[r2SCAN+rVV10] monoclinic (P21/c) Hf0.5Zr0.5O2 with Y on 12.5% of the cation sites and Mo on 6.25% of the cation sites, stress-free, one quasi-random Hf13Zr13Y4Mo2O64 cell: effective coordination number of Mo = 5.8, mean bond length of Mo = 1.953 Å, effective coordination number of O = 3.3, mean bond length of O = 2.126 Å